DFT results

Crystal	Case	Theory	Remark	Infrared intensity (per cell, summed over both in-plane directions) [km/mol]
α-cristobalite SiO2(101) with a single-silanol density of 4.9 nm⁻²	band of the O-H stretch of weakly hydrogen-bonded OH bonded to Si (the lower in wavenumber of 2 such; 3 modes per cell) at the reacting site before the step O-H* + Si(nPr)(OMe)3 → O-Si(nPr)(OMe)2* + MeOH, 1.6 nm² cell	PBEsol	not checked against measurements; rough, from few k-points	1600